Simulation summary

* tetragonal Ir2ScY2 [P4/mbm]: DFT-r2SCAN per-atom electron population of the occupied Y(4d) states 2.0, normalized first moment of the occupied Y 4d projected density of states about EF -2.53 eV, per-atom electron population of the occupied Sc(3d) states 1.7, normalized first moment of the occupied Sc 3d projected density of states about EF -1.86 eV, per-atom electron population of the occupied Ir(5d) states 8.2, normalized first moment of the occupied Ir 5d projected density of states about EF -2.58 eV
* hexagonal Al3PdCa3Ge2 [P-62m]: DFT-r2SCAN per-atom electron population of the occupied Ge(4p) states 3.6, normalized first moment of the occupied Ge 4p projected density of states about EF -2.03 eV